With r²SCAN+rVV10, we obtain for La-doped monoclinic HfO2 (P21/c) with La on 6.25% of cation sites and charge-compensating vacancies on 1.56% of O sites (in-plane lattice fixed to the polar phase's (111) plane at +1% biaxial strain, most stable orientation of this phase, one Hf30La2O63 special quasirandom structure) a mean Born dynamical charge of La of 4.32 e, a mean Born dynamical charge of Hf of 5.14 e and a mean Born dynamical charge of O of -2.58 e.
With r²SCAN+rVV10, we obtain for Hf0.5Zr0.5O2 (polar orthorhombic Pca2₁) doped with La on 6.25% of the cation sublattice and charge-balanced by vacancies on 1.56% of O sites ((111) layer biaxially strained by +1%, one Hf15Zr15La2O63 quasirandom cell, no configurational averaging) a mean Born dynamical charge of La of 4.29 e, a mean Born dynamical charge of Hf of 5.23 e, a mean Born dynamical charge of Zr of 5.29 e and a mean Born dynamical charge of O of -2.64 e.
With r²SCAN+rVV10, we obtain for La-doped monoclinic ZrO2 (P21/c) with La on 6.25% of cation sites and charge-compensating vacancies on 1.56% of O sites (in-plane lattice fixed to the polar phase's (001) plane at +2% biaxial strain, most stable orientation of this phase, one Zr30La2O63 special quasirandom structure) a mean Born dynamical charge of La of 4.33 e, a mean Born dynamical charge of Zr of 5.28 e and a mean Born dynamical charge of O of -2.65 e.